r²SCAN predicts that hexagonal Pt<sub>2</sub>Si (remark: has imaginary modes) has a frequency of the most unstable phonon mode of -44 1/cm and a maximum phonon frequency of 418 1/cm.
r2SCAN+U predicts that SrCrSi4O10 (P4/ncc) has an rms displacement of O along c at 298 K of 0.132 Å and an rms vibrational amplitude of oxygen in a direction perpendicular to c at 298 K of 0.119 Å.
r²SCAN predicts that wurtz-stannite HgCu<sub>2</sub>SiSe<sub>4</sub> has a wavenumber of the most intense infrared band of 379 1/cm, an intensity of the strongest IR band of 418 km/mol, a combined IR intensity of all vibrational modes of 1519 km/mol and a maximum polar-mode LO frequency ω<sub>LO</sub> of 417 1/cm.
r2SCAN+rVV10 predicts that IrSbSe4 (C2/m) (at 300 K) has a median group velocity of heat-carrying phonons along the direction of highest thermal conductivity of 2.1 km s⁻¹ and a median τ<sub>ph</sub> (heat carriers, highest-κ direction) of 24 ps.